Calculated properties

We ran r2SCAN meta-GGA on SrAgIn (space group Pnma) and found that its average QTAIM atomic volume of Sr is 20.9 Å^3, its average QTAIM atomic volume of Ag is 29.8 Å^3 and its average QTAIM atomic volume of In is 30.7 Å^3.